1. CdHgOTe (P-4), +1.5% biaxial strain in the (001) plane: MACE-MPA-0+D3(BJ) (machine-learned potential) strain energy 0.372 meV per atom, average in-plane normal stress (+ tensile, − compressive) 0.168 GPa
2. Ba2CuInO3S (P4/nmm), +1.5% shear strain between [110] and [001]: r²SCAN (remark: doubtful: the cells may differ in a second way, such as a distortion that only some of them made, so their differences needn't come from the stated change) strain energy 0.520 meV per atom
3. In2Cu3SnSb3 (Cm), under uniaxial strain of -1.5% in the [010] direction: r²SCAN (remark: doubtful: the k-mesh, or the interpolation on it, may be too coarse) strain energy -0.121 meV per atom, σ_uniaxial (tensile > 0) 0.130 GPa
4. Hf2PtNiSi4 (Pm), -0.75% biaxial strain in the (001) plane: PET-OMat-S (machine-learned potential) strain energy 1.056 meV per atom, average in-plane normal stress (+ tensile, − compressive) -1.574 GPa
5. Sn3Ge7Si2 (Cm), +2% (010) biaxial strain: PET-OMat-S (machine-learned potential) strain energy 6.884 meV per atom, average in-plane normal stress (+ tensile, − compressive) 2.060 GPa
6. Yb3InC (Pm-3m), -1.5% uniaxial strain along [111]: GGA-PBEsol strain energy 0.984 meV per atom
7. SiO2 (Cc), +0.75% (001) biaxial strain: Tersoff (force field) strain energy 0.783 meV per atom, average in-plane normal stress (+ tensile, − compressive) 1.085 GPa
8. GeAsSe (Pnna), +4.5% axial strain along [100] at fixed cross-section: PET-MAD-S 1.6+D3(BJ) (machine-learned potential) strain energy 10.49 meV per atom, σ_uniaxial (tensile > 0) 2.873 GPa
9. Sn4Si3 (R3m), +2% biaxial strain in (0001), no Poisson relaxation: PET-OMat-S (machine-learned potential) strain energy 7.665 meV per atom, average in-plane normal stress (+ tensile, − compressive) 2.047 GPa
10. URuGa5 (P4/mmm), +2.4% axial strain along [001] at fixed cross-section: PET-OMat-S (machine-learned potential) strain energy 4.845 meV per atom, σ_uniaxial (tensile > 0) 3.395 GPa
11. NbMo2CrN2 (P4mm), +2% biaxial strain in the (001) plane: GGA-PBEsol strain energy 13.82 meV per atom, average in-plane normal stress (+ tensile, − compressive) 9.469 GPa
12. half-Heusler MgCuSb (F-43m), -1.5% biaxial strain in the (001) plane: PET-OMat-S (machine-learned potential) strain energy 3.138 meV per atom, average in-plane normal stress (+ tensile, − compressive) -1.664 GPa